Calculated properties

[r2SCAN+rVV10//rev-vdW-DF2] reaction MoCp2Cl2* + O* → Mo(cyclo[CCHCHCHCH])CpCl2* + OH* on Mo(110) precovered with 9.1 O per nm², 1.75 nm² cell (remark: the same calculation in rev-vdW-DF2 missed its lab check on clean surfaces' barriers; the barrier may be far too high, as the path may not begin at the reactant's lowest pose; the clean surface's value is doubtful; the clean surface was searched harder than the layer; it binds differently on the clean surface; the clean surface's cell may differ in width): energy of the transition state less that on the clean surface, both relative to the gas = 2.14 eV
[LC-ωPBE-D3(BJ)/SMD//B3LYP-D4] Si-N bond breaking by HF(aq) in SiCN modeled as a SiF3-NHCH3 cluster, 3 further explicit waters, etchant at 1 mol/L, associative path (remark: this method missed its lab check): Gibbs energy of the fourth transition state relative to the separated reactants (Si-N breaks and 3 H transfers, 25 °C) = -3.2 kJ/mol, Gibbs energy of the product complex relative to the separated reactants (25 °C) = -105.6 kJ/mol
[DFT (PBEsol)] H-terminated Si(100)-(2×1) (one H per dimer atom), band of the rock of CH3 bonded to C (mixed with the C-C stretch of CH3 bonded to C; rock of CH3 bonded to N; the lower in wavenumber of 2 such; 3 modes per cell) at the reacting site after the step Si-H* + Hf(NEtMe)4 → Si-Hf(NEtMe)3* + HNEtMe, 1.2 nm² cell (remark: not checked against measurements; the product may have lower forms): infrared intensity (per cell, field normal to the surface) = 0.7 km/mol
[HSE06 on r2SCAN+rVV10 geometries] B on the Zn site at the 180° domain boundary on the (21-30) plane in wurtzite ZnO, an IDB* with a kink every 2½ cells, whose step moves those kinks, charge +1, one defect per 89 Å² of wall (remark: not checked against measurements; uncorrected for its images' field, which can attract the wall): binding energy to the wall (positive if they attract) = 0.217 eV, size of its energy difference between the two domains = 0.001 eV
[RPBE//r2SCAN+rVV10] β-ZrF4(100), reaction Zr(tfac)3* + F* → Zr vacancy + ZrF(tfac)3(g) (tfac = trifluoroacetylacetonate) at a top Zr atom (originally bonded to 6 F), 1.54 nm² cell (remark: not checked against measurements; a state may be metastable; crowded by its periodic images): desorption energy of the etch product = -2.14 eV
[r2SCAN meta-GGA] amorphous In-Ga-Zn oxide (In:Ga:Zn = 1:4:1), O atom (bonded to 1 In and 2 Ga; 3.55 Å from the defect) at an O vacancy with one H 2.6 Å away (charge -1; as H on metal; the missing O was bonded to 1 In and 2 Ga; the metals nearest to the vacant site are Ga at 1.4 Å, In at 1.9 Å, Ga at 2.1 Å, Zn at 3.1 Å and Ga at 3.4 Å) (remark: such values missed their lab check; a learned potential made the glass; metals trap two of the electrons, and in HSE06 such forms are almost never as stable as charge +1): quadrupole coupling C_Q of ¹⁷O = 5.40 MHz, field-gradient asymmetry η = 0.19
[binary-encounter-Bethe (BEB) theory on G0W0 levels//ωB97X-D3(BJ)] gaseous WCl2Br3, name: tribromodichlorotungsten (remark: not checked against measurements): peak total electron-impact ionization cross section = 24.8 Å², electron energy at the peak of the ionization cross section = 64 eV
[r2SCAN+rVV10//rev-vdW-DF2] the reaction HCHO* → CH2* + O* on Ir(111) precovered with 7.8 Cl per nm², 1.03 nm² cell (remark: the same calculation in rev-vdW-DF2 missed its lab check on clean surfaces' barriers; the layer rearranges into a higher form than its reference, and a lower one may exist; an adsorbed state may be short-lived; the barrier may be too high, as the path starts above the reactants' lowest state; the search may have missed a lower arrangement of the layer; a lower path, on which other bonds change too, may exist): activation barrier from the adsorbed reactant = 2.36 eV
[r2SCAN+rVV10] Gd-substituted Pbca Hf0.75Zr0.25O2 (antipolar orthorhombic), Gd/(all cations) = 6.25%, compensating O vacancy site fraction = 1.56%, stress-free, one quasi-random Hf23Zr7Gd2O63 cell: mean Bader charge of Gd = 2.21 e, mean Bader charge of Hf = 2.73 e, mean Bader charge of Zr = 2.68 e, mean Bader charge of O = -1.36 e
[PBEsol on r2SCAN geometries] one extra Ag atom in 7% F fluorosilicate glass (SiOF), charge +1, mean over cells (remark: not checked against measurements; the glass is a bond-switching model): barrier to migrate 10 Å from its lowest site = 0.46 eV
[r2SCAN molecular dynamics] bare (100)-oriented TiN surface, one impact of a neutral 25 eV Xe atom, incident along the normal, on a line that passes 1.08 Å from N at the top and 1.12 Å from Ti 0.2 Å below the top, slab at 0 K (remark: one trajectory, not a mean): kinetic energy of the atoms that stay (at the run's end, after 324 fs) = 4.96 eV, gain in potential energy (at the run's end, after 324 fs) = 4.55 eV, energy carried off by the damping that stands for the surrounding solid (at the run's end, after 324 fs) = 5.38 eV
[r2SCAN+rVV10] (10-14) CoCl2 with one additional CoCl2 unit, reaction Co* + Cl* + H(Me2amd)(g) → Co(Me2amd)* + HCl(g) (Me2amd = N,N'-dimethylacetamidinate) at the added Co atom (originally bonded to 4 Cl), 1.49 nm² cell (remark: not checked against measurements; another spin state is close in energy): reaction energy of the ligand's uptake = -0.50 eV